r²SCAN gives Ti2La2SiO9 (C2/m) a formation energy from the elements of -3.53 eV atom⁻¹. r2SCAN+rVV10 gives the (0 1 0) face of CoRu2Mn3As3 (Amm2) (22.0 Å film) a DOS within ~0.2 eV of E_F of 0.424 states/eV per atom, a degree of spin polarisation around E_F of -4.12 % and a max. atomic spin moment m_s of 4.096 Bohr magnetons. MS-PBEl predicts that the Sc_Cr defect in hexagonal chromium disilicide (1 in 9) has a total spin moment m_s of the cell of 1.028 Bohr magnetons and a max. atomic spin moment m_s of 0.271 Bohr magnetons. MACE-MPA-0 (machine-learned potential) gives the (1 0 0) face of TiLaGe (P4/nmm) (10.3 Å film) a surface formation energy of 1.16 J/m². MACE-MPA-0+D3(BJ) (machine-learned potential) gives the Re_Si defect (site 4 of 5) in 15R-silicon carbide (1 in 35) a substitution energy E_sub of 3.60 eV. TASK gives a (100) film of ScZrIn (about 8 Å thick, with Pb for the outermost In) (remark: doubtful) a DOS within ~0.2 eV of E_F of 0.847 states/eV per atom. RPA@r2SCAN gives Ta2SiGe3 (Amm2) a formation energy from the elements of -0.22 eV atom⁻¹. r²SCAN gives LaY5As5P (Cm) a theoretical density of 5.424 g/cm3, a mean nearest-neighbour distance of 2.893 Å, a lattice parameter a of 7.184 Å, a b lattice parameter of 12.44 Å, a cell parameter along the c axis of 7.184 Å and a β (conventional cell) of 109.5 deg.